Simulation summary

compound & space group & case & functional & remark & result \\
\hline
tetragonal CGeSn$_{2}$ & #115 & - & SevenNet-l3i5 (machine-learned potential) & without LO-TO splitting & highest-frequency Γ mode without LO–TO splitting 405 cm^-1 \\
Hf2Zr3VN6 & C2 & +1.5% uniaxial strain along [010] & PBEsol & - & DOS near E$_{F}$ (about ±0.4 eV) 0.382 states/eV per atom; strain energy 2.529 meV/atom; uniaxial stress (+ tensile, − compressive) 4.786 GPa \\